DFT results

At the r2SCAN+U+rVV10 level, VPb₃Br₈ in R3̄m, rhombohedral shows an effective mass of electrons of 0.75 m₀.
At the r2SCAN level, CoCa₂LiN₂ in P4₂/mnm, tetragonal shows an effective mass of electrons of 1.30 m₀.
At the r2SCAN level, SnBe₂GeAs₄ in I4̄, tetragonal shows an effective mass of electrons of 0.37 m₀.
At the r2SCAN level, BTO (BaTiO₃) in C222₁, orthorhombic shows an effective mass of electrons of 0.93 m₀. When BaTiO3 (phase not stated) is measured, the electron mass is 10 m_e (smallest effective mass, slightly oxygen-deficient).
According to r2SCAN+rVV10, Cd₆Ba₁₁Sb₁₂ in C2/m, monoclinic has an effective mass of electrons of 0.37 m₀.
At the r2SCAN level, CuYSrS₃ in Pnma, orthorhombic shows an effective mass of electrons of 0.65 m₀.
According to r2SCAN, Rb3BaZn2F9 in P-3m1 has an effective mass of electrons of 0.52 m₀.
According to r2SCAN+rVV10, AlYTe₃ in Ama2, orthorhombic has an effective mass of electrons of 0.50 m₀.
According to r2SCAN, Tm2O2S in P-3m1 has an effective mass of electrons of 0.67 m₀.
At the r2SCAN level, NpCm₂O₆ in P3̄m1, trigonal shows an effective mass of electrons of 11.00 m₀.
According to r2SCAN, CsRb2Au3 in P4/mmm has an effective mass of electrons of 0.27 m₀.
At the r2SCAN+rVV10 level, C12H16O4 in P-1 shows an effective mass of electrons of 2.80 m₀.